* tetragonal MnCo2Zn2 (space group P4_12_12, no. 92): r2SCAN meta-GGA formation energy -0.09 eV per atom